Computed values

When the reaction MoHOBr2* + H2 → MoH2OBr* + HBr on Si(100)-(2×1), with one H on each dimer atom, carrying the product of MoO2Br2 → MoOBr2(H)* + O* (with what it took from the surface in brackets) (1.18 nm² slab cell, gas phase at 10 Pa) is calculated with transition-state theory on HSE06-D3(BJ)//r²SCAN+rVV10 (remark: not checked against measurements), the Arrhenius activation energy of the reaction from the adsorbed state at 250 °C is 0.73 eV, the log10 of the surface reaction rate constant relative to the adsorbed state, k in s⁻¹, T = 250 °C is 2.6, the log10 of the backward rate constant (s⁻¹) at 250 °C is 7.8, the decadic logarithm of the rate constant for release of the gaseous product from the surface in s⁻¹ at 250 °C is 12.6 and the log10 of the fraction of impinging molecules that react at 250 °C is -9.5. We ran transition-state theory on optB88-vdW//r²SCAN+rVV10 on the reaction N-H* + MoO2Br2 → N-MoO2Br* + HBr at a full inhibitor layer of acetic acid (bound by AcOH + NH2* → C2H3O2* + NH3; 4.3 per nm²) on amorphous Si3N4 with 4.3 NH2 and 4.3 NH per nm² (1.16 nm² cell, gas at 10 Pa) (remark: not checked against measurements; its edge-sharing tetrahedra may be unusually reactive; one patch of a glass that a learned potential made; the slab has a lower form; with estimated vibrations) and found that its Arrhenius activation energy of the reaction from the adsorbed state at 400 °C is 1.50 eV, its log10 of the surface reaction rate constant relative to the adsorbed state, k in s⁻¹, T = 400 °C is 2.0, its log10 of the backward rate constant (s⁻¹) at 400 °C is 9.7 and its log10 of the fraction of impinging molecules that react at 400 °C is -8.2.